formula; symmetry; case; method; result
Co₄Ni₂Cu; No. 156; Ru-for-Co substitution (site 6 of 8), 12.5% Ru; GGA-PBEsol; "density of electronic states g(E) within roughly 0.4 eV on either side of the Fermi level 1.043 states/eV per atom; spin polarization ratio near the Fermi energy -49.72 %; largest atomic spin magnetic moment 1.746 Bohr magnetons"
HfNi4P2; P42/mnm; neutral P vacancy, 28-atom cell; r2SCAN meta-GGA; density of electronic states g(E) within roughly 0.4 eV on either side of the Fermi level 0.677 states/eV per atom
YRh₂Zn₃; No. 191; -; DFT-LDA; density of electronic states g(E) within roughly 0.4 eV on either side of the Fermi level 0.647 states/eV per atom
CsKPb₂Bi₂; No. 8; Sn-for-Bi substitution, 1 in 12; r2SCAN+rVV10; density of electronic states g(E) within roughly 0.4 eV on either side of the Fermi level 0.166 states/eV per atom
La3Pd8Cu; Cm; neutral La vacancy (next to 1 Cu, 3 La and 12 Pd), 36-atom cell; r2SCAN meta-GGA; density of electronic states g(E) within roughly 0.4 eV on either side of the Fermi level 0.436 states/eV per atom
Y8ZnTe4Se3; R-3m; neutral Te vacancy (site 1 of 2), 32-atom cell; r2SCAN+SOC; density of electronic states g(E) within roughly 0.4 eV on either side of the Fermi level 0.473 states/eV per atom
Ba₂VS₄; No. 11; neutral vacancy on the S sublattice (site 1 of 3), 28-atom cell; r2SCAN meta-GGA; "density of electronic states g(E) within roughly 0.4 eV on either side of the Fermi level 0.274 states/eV per atom; spin polarization ratio near the Fermi energy 99.85 %; total spin moment per cell 6 Bohr magnetons; largest atomic spin magnetic moment 1.683 Bohr magnetons"
Hf3Ti2W3C4; P3m1; neutral Ti-on-W antisite (site 1 of 3), 48-atom cell; GGA-PBEsol; density of electronic states g(E) within roughly 0.4 eV on either side of the Fermi level 0.724 states/eV per atom
Mo₈P₅; No. 6; neutral vacancy on the P sublattice (site 3 of 5), 26-atom cell; GGA-PBEsol; density of electronic states g(E) within roughly 0.4 eV on either side of the Fermi level 0.654 states/eV per atom
Co₃Si; No. 194; -; BLYP; density of electronic states g(E) within roughly 0.4 eV on either side of the Fermi level 1.271 states/eV per atom
MgCu₂In; No. 194; Ni-for-Cu substitution, 1 in 12; optB88-vdW; density of electronic states g(E) within roughly 0.4 eV on either side of the Fermi level 0.311 states/eV per atom
HfTiNi₂Ge₄; No. 99; neutral Ti self-interstitial, 32-atom cell; SCAN+rVV10; density of electronic states g(E) within roughly 0.4 eV on either side of the Fermi level 0.626 states/eV per atom
MgWPd₆; No. 123; neutral vacancy on the Pd sublattice (next to 2 Mg, 8 Pd and 2 W), 32-atom cell; GGA-PBEsol; density of electronic states g(E) within roughly 0.4 eV on either side of the Fermi level 0.476 states/eV per atom
Sr₄TaTi₃O₁₂; No. 229; -; r2SCAN meta-GGA; density of electronic states g(E) within roughly 0.4 eV on either side of the Fermi level 0.172 states/eV per atom
Ti2NbIn; P4/mmm; -; HSE03; density of electronic states g(E) within roughly 0.4 eV on either side of the Fermi level 0.851 states/eV per atom
beta-ZrSi; Cmcm; Cd substituting for Zr, 8.33% Cd; r2SCAN+SOC; density of electronic states g(E) within roughly 0.4 eV on either side of the Fermi level 0.368 states/eV per atom